crystal	system	method	remark	result
Si(100)-(2×1), with one H on each dimer atom, carrying the product of Ru(dmbd)(CO)3 → Ru(dmbd)(CO)2* + CO	H2 adsorbed, 1.18 nm² cell, gas at 10 Pa	transition-state theory on optB88-vdW//r²SCAN+rVV10	not checked against measurements	base-10 logarithm of the equilibrium fractional coverage of the intact adsorbate at 250 °C, without reactions -7.3
bare NiAl(110)	MoO2Cl2 adsorbed on a full inhibitor layer of butanethiol (bound by BuSH → C4H9S* + ½ H2; 6.5 per nm²), 0.92 nm² cell, gas at 10 Pa	transition-state theory on optB88-vdW//r²SCAN+rVV10	not checked against measurements; with estimated vibrations	base-10 logarithm of the equilibrium fractional coverage of the intact adsorbate at 400 °C, without reactions -8.2
pristine Cu(100)	bis(ethylcyclopentadienyl)ruthenium adsorbed, 1.01 nm² cell, gas at 10 Pa	transition-state theory on rev-vdW-DF2//r²SCAN+rVV10	this method missed its lab check on desorption; crowded by its periodic images	base-10 logarithm of the equilibrium fractional coverage of the intact adsorbate at 250 °C, without reactions -5.2
bare TiN(100) slab	GaCl3 adsorbed on a full inhibitor layer of butanethiol (bound by BuSH → C4H9S* + ½ H2; 5.6 per nm²), less one molecule per cell,, 1.78 nm² cell, gas at 10 Pa	transition-state theory on rev-vdW-DF2//r²SCAN+rVV10	not checked against measurements; the reference layer relaxed to a lower form; with estimated vibrations	base-10 logarithm of the equilibrium fractional coverage of the intact adsorbate at 250 °C, without reactions -9.1
pristine Ru(0001)	Co(CO)3(NO) adsorbed on a full inhibitor layer of (dimethylamino)trimethylsilane (bound by SiMe3(NMe2) → SiC5H14N* + ½ H2; 1.9 per nm²), 1.57 nm² cell, gas at 10 Pa	transition-state theory on rev-vdW-DF2//r²SCAN+rVV10	not checked against measurements; it binds more strongly between the inhibitors; with estimated vibrations	base-10 logarithm of the equilibrium fractional coverage of the intact adsorbate at 250 °C, without reactions -10.4
amorphous WO3 slab with a surface OH density of 4.1 per nm², modeling the native oxide on tungsten	MoCl5 adsorbed on a full inhibitor layer of trimethoxy(propyl)silane (bound by Si(nPr)(OMe)3 + H* → SiC5H13O2* + CH4O; 2.0 per nm²), 1.46 nm² cell, gas at 10 Pa	transition-state theory on r²SCAN+rVV10	not checked against measurements; one patch of a glass that a learned potential made; with estimated vibrations	base-10 logarithm of the equilibrium fractional coverage of the intact adsorbate at 400 °C, without reactions -9.4
bare Mo(110)	MoO2Cl2 adsorbed on a full inhibitor layer of benzenethiol (bound by PhSH → C6H5S* + ½ H2; 2.0 per nm²), 1.54 nm² cell, gas at 10 Pa	transition-state theory on rev-vdW-DF2//r²SCAN+rVV10	not checked against measurements; the inhibitors move aside, over an unknown barrier; with estimated vibrations	base-10 logarithm of the equilibrium fractional coverage of the intact adsorbate at 400 °C, without reactions -0.4
pristine W(110)	H2 adsorbed on a full inhibitor layer of trimethoxy(phenyl)silane (bound by SiPh(OMe)3 → SiC9H13O3* + ½ H2; 1.3 per nm²), 1.48 nm² cell, gas at 10 Pa	transition-state theory on rev-vdW-DF2//r²SCAN+rVV10	r2SCAN+rVV10 missed its lab check on layers' densities and losses; some of the layer's molecules broke further as it was packed	base-10 logarithm of the equilibrium fractional coverage of the intact adsorbate at 250 °C, without reactions -7.7
a-HfO2 (6.7 OH/nm²)	HfCl4 adsorbed on a full inhibitor layer of phenylphosphonic acid (bound by PhPO3H2 + OH* → PC6H5O3* + H* + H2O; 3.3 per nm²), 1.19 nm² cell, gas at 10 Pa	transition-state theory on rev-vdW-DF2//r²SCAN+rVV10	not checked against measurements; it binds more strongly between the inhibitors; one patch of a glass that a learned potential made; rates may be too high at low temperature; with estimated vibrations	base-10 logarithm of the equilibrium fractional coverage of the intact adsorbate at 250 °C, without reactions -6.6
a-SiO2 (4.1 OH/nm²)	trimethylgallium adsorbed on a full inhibitor layer of (dimethylamino)trimethylsilane (bound by SiMe3(NMe2) + H* → SiC3H9* + C2H7N; 2.8 per nm²), less one molecule per cell,, 1.45 nm² cell, gas at 10 Pa	transition-state theory on r²SCAN+rVV10	not checked against measurements; one patch of a glass that a learned potential made; the slab has a lower form; with estimated vibrations	base-10 logarithm of the equilibrium fractional coverage of the intact adsorbate at 250 °C, without reactions -8.8
pristine Pt(111)	MoO2Cl2 adsorbed on a full inhibitor layer of butylphosphonic acid (bound by BuPO3H2 → PC4H10O3* + ½ H2; 4.8 per nm²), less one molecule per cell,, 1.67 nm² cell, gas at 10 Pa	transition-state theory on optB88-vdW//r²SCAN+rVV10	not checked against measurements; the reference layer relaxed to a lower form; with estimated vibrations	base-10 logarithm of the equilibrium fractional coverage of the intact adsorbate at 400 °C, without reactions -0.3
Mo native oxide, modeled as a-MoO3 with 4.1 OH/nm²	bis(ethylcyclopentadienyl)ruthenium adsorbed on a full inhibitor layer of butanethiol (bound by BuSH + OH* → C4H9S* + H2O; 4.1 per nm²), 1.46 nm² cell, gas at 10 Pa	transition-state theory on optB88-vdW//r²SCAN+rVV10	not checked against measurements; one patch of a glass that a learned potential made; with estimated vibrations	base-10 logarithm of the equilibrium fractional coverage of the intact adsorbate at 250 °C, without reactions -3.5
a-Al2O3 (7.2 OH/nm²)	(cyclopentadienyl)indium adsorbed on a full inhibitor layer of aniline (bound by aniline + OH* → C6H6N* + H2O; 4.5 per nm²), less one molecule per cell,, 1.11 nm² cell, gas at 10 Pa	transition-state theory on ωB97M-V//r²SCAN+rVV10	not checked against measurements; one patch of a glass that a learned potential made; the slab has a lower form; with estimated vibrations	base-10 logarithm of the equilibrium fractional coverage of the intact adsorbate at 250 °C, without reactions -8.2
disordered RuO2 layer on Ru(0001), with 3.8 OH per nm² (a model of ruthenium's native oxide)	HfCl4 adsorbed on a full inhibitor layer of 3-hexyne (bound by hexyne → C6H10*; 0.6 per nm²), 1.57 nm² cell, gas at 10 Pa	transition-state theory on optB88-vdW//r²SCAN+rVV10	not checked against measurements; its electronic state is in doubt; one patch of a glass that a learned potential made; with estimated vibrations	base-10 logarithm of the equilibrium fractional coverage of the intact adsorbate at 250 °C, without reactions 0.0
hydroxylated m-ZrO2(-111) slab carrying 4.5 bridging OH per nm²	tetrakis(dimethylamido)zirconium adsorbed on a full inhibitor layer of butanethiol (bound by BuSH + OH* → C4H9S* + H2O; 3.0 per nm²), less one molecule per cell,, 1.33 nm² cell, gas at 10 Pa	transition-state theory on HSE06-D3(BJ)//r²SCAN+rVV10	not checked against measurements; it binds more strongly between the inhibitors; with estimated vibrations	base-10 logarithm of the equilibrium fractional coverage of the intact adsorbate at 250 °C, without reactions -6.0
θ-TaN(0001), with a full layer of NH in the places of the next N	MoO2Cl2 adsorbed, 0.89 nm² cell, gas at 10 Pa	transition-state theory on rev-vdW-DF2//r²SCAN+rVV10	not checked against measurements; crowded by its periodic images; its electronic state is in doubt; the adsorbed molecule is an ion	base-10 logarithm of the equilibrium fractional coverage of the intact adsorbate at 250 °C, without reactions -6.3
clean CoSi2(111) terminated by a Si-Co-Si trilayer	MoO2Cl2 adsorbed on a full inhibitor layer of aniline (bound by aniline → C6H6N* + H*; 3.6 per nm²), 1.10 nm² cell, gas at 10 Pa	transition-state theory on rev-vdW-DF2//r²SCAN+rVV10	not checked against measurements; with estimated vibrations	base-10 logarithm of the equilibrium fractional coverage of the intact adsorbate at 400 °C, without reactions -9.5
Co native oxide surface model: wurtzite CoO(0001), 5.7 OH/nm², all bridging	tricarbonyl(trimethylenemethane)ruthenium adsorbed on a full inhibitor layer of aniline (bound by aniline + OH* → C6H6N* + H2O; 3.6 per nm²), 1.40 nm² cell, gas at 10 Pa	transition-state theory on r²SCAN+rVV10	not checked against measurements; with estimated vibrations	base-10 logarithm of the equilibrium fractional coverage of the intact adsorbate at 250 °C, without reactions -7.8
amorphous Si3N4 with 4.3 NH2 and 4.3 NH per nm², carrying the product of N-H* + Ru(acac)3 → N-Ru(acac)2* + Hacac	H2 adsorbed, 2.33 nm² cell, gas at 10 Pa	transition-state theory on HSE06-D3(BJ)//r²SCAN+rVV10	not checked against measurements; one patch of a glass that a learned potential made; the slab has a lower form	base-10 logarithm of the equilibrium fractional coverage of the intact adsorbate at 250 °C, without reactions -7.5
hydroxyl-covered hexagonal La2O3(0001) (OH coverage 10.0 nm⁻²)	tetrakis(dimethylamido)hafnium adsorbed on a full inhibitor layer of butanethiol (bound by BuSH + OH* → C4H9S* + H2O; 5.8 per nm²), less one molecule per cell,, 1.20 nm² cell, gas at 10 Pa	transition-state theory on rev-vdW-DF2//r²SCAN+rVV10	not checked against measurements; the slab has a lower form; the surface has many forms, and lower ones may exist; with estimated vibrations	base-10 logarithm of the equilibrium fractional coverage of the intact adsorbate at 250 °C, without reactions -10.1
amorphous TiO2 surface with an OH density of 4.1 nm⁻² and chemisorbed O-Ru(C6H6)(chd·H)* formed when Ru(C6H6)(chd) reacts at O-H* with H transferred to the chd ligand	H2 adsorbed, 1.46 nm² cell, gas at 10 Pa	transition-state theory on HSE06-D3(BJ)//r²SCAN+rVV10	not checked against measurements; one patch of a glass that a learned potential made	base-10 logarithm of the equilibrium fractional coverage of the intact adsorbate at 250 °C, without reactions -7.4